Computed values

formula & system & functional & remark & vertical +2 → +1 trap level referenced to the VBM of 4H-SiC [eV] & energy gained by relaxing the defect in charge state +1 from the geometry of charge state +2 [eV] & configuration-coordinate difference ΔQ between the +2 and +1 charge states [amu^½ Å] \\
\hline
C_i near the interface of nitrided SiO$_{2}$ with polar-face 4H-SiC & 0.6 Å into the amorphous SiO2 from interface 2, the C face, (000-1), of 4H-SiC against nitrided SiO2, bonded to 1 C + 1 O at charge +2, bonded to 1 C + 1 O + 1 Si at charge -2 & HSE & one site in one model; a metastable level; includes a wider rearrangement of the stack; this method missed its lab check; includes rebonding & 2.10 & 1.51 & 6.4 \\